Calculated properties

atomic S adsorbed on bare C54-TiSi2(001) (θ = 0.64 nm⁻²) was studied in r2SCAN+rVV10 (remark: not checked against measurements; the thin slab distorts; the surface is metastable, as it has a lower form), where its binding energy to the surface (negative if bound) equals -5.52 eV.
Within r2SCAN+rVV10, CF₂(ads) on a-InGaZnO₄, OH site density 6.9 /nm² (0.86 intact molecules per nm²) (remark: not checked against measurements; one small patch, and a learned potential made the glass; the surface is metastable, as it has a lower form; a bond of the surface opens) is found to have a binding energy to the surface (negative if bound) of -2.55 eV.
Within rev-vdW-DF2//r2SCAN+rVV10, OH adsorbed on α-cristobalite SiO2(101) with 4.9 F per nm² (coverage 0.61 per nm², intact) (remark: not checked against measurements) is found to have a binding energy to the surface (negative if bound) of -0.25 eV.
BF₃ on the (0001) surface of ruthenium was studied in rev-vdW-DF2 (remark: this method missed its lab check), where its ΔE_ads (negative for stable adsorption) equals -0.20 eV and its E_form (ref. HF(g), BH₃(g), H₂(g)) equals -4.35 eV.
H₂ on chlorinated rutile TiO₂(110) (2.6 terminal Cl and 2.6 bridging Cl per nm²) (0.87 intact molecules per nm²) was studied in r2SCAN+rVV10 (remark: not checked against measurements; depends on the slab's thickness), where its binding energy to the surface (negative if bound) equals -0.21 eV.
Within RPBE//rev-vdW-DF2, HN(CH₃)₂ on the (110) surface of molybdenum (remark: the same calculation in rev-vdW-DF2 missed its lab check) is found to have a ΔE_ads (negative for stable adsorption) of -0.48 eV and an E_form (ref. CH₄(g), NH₃(g), H₂(g)) of 1.71 eV.
Within r2SCAN+rVV10//rev-vdW-DF2, AlH3(N(CH3)3) adsorbed on Al-terminated θ-CuAl2(001) precovered with 15.7 Al per nm² (supercell area of 1.46 nm²) (remark: the same calculation in rev-vdW-DF2 missed its lab check on clean surfaces) is found to have a ΔE_ads (negative for stable adsorption) of -1.35 eV and a change in adsorption energy relative to the clean surface (positive = weaker binding) of 0.65 eV.
HfBr₄ on the bare cobalt (0001) surface (1.19 intact molecules per nm²) was studied in r2SCAN+rVV10 (remark: this method missed its lab check), where its binding energy to the surface (negative if bound) equals -2.90 eV.
Hf(OEt)4 adsorbed on bare Cu2O(111) (0.81 intact molecules per nm²) was studied in ωB97M-V//r2SCAN+rVV10 (remark: not checked against measurements; counts from the monomer, though the vapour can be largely dimers), where its binding energy to the surface (negative if bound) equals -4.18 eV.
Cl* on Rh(111) with 7.9 pre-adsorbed CO* per nm² (supercell area of 1.01 nm²) was studied in optB88-vdW//rev-vdW-DF2 (remark: the same calculation in rev-vdW-DF2 missed its lab check on clean surfaces), where its ΔE_ads (negative for stable adsorption) equals -2.99 eV and its change in adsorption energy relative to the clean surface (positive = weaker binding) equals 0.53 eV.
MoO₂Cl₂ adsorbate on a bare m-WO₃(001) slab (0.92 intact molecules per nm²) was studied in ωB97M-V//r2SCAN+rVV10 (remark: not checked against measurements), where its binding energy to the surface (negative if bound) equals -1.08 eV.
TiF₄ adsorbed on the clean NiSi(010) surface, indexed in the Pnma setting with b shortest (0.89 intact molecules per nm²) was studied in vdW-DF2 (remark: not checked against measurements; partly dissociated, with a bond stretched by over 18%; the thin slab distorts; the surface is metastable, as it has a lower form), where its binding energy to the surface (negative if bound) equals -0.56 eV.